Computed values

According to r²SCAN, SrV₃O₉ (C222₁) has a pressure derivative of the band gap of -1.5 meV/GPa, a theoretical slope of Eg versus the natural logarithm of volume of 0.04 eV, a theoretical direct-gap volume deformation potential aV of 0.01 eV, a volume dependence of the magnetic moment, ∂ln m/∂ln V of 0.21 and a hydrostatic bulk modulus of 27.0 GPa.